Calculated properties

| formula | method | enthalpy of mixing ΔH_mix with respect to pure Fm-3m gold and Fm-3m palladium [meV atom⁻¹] |
|---|---|---|
| L10 PdAu | r2SCAN+rVV10 | -97.29 |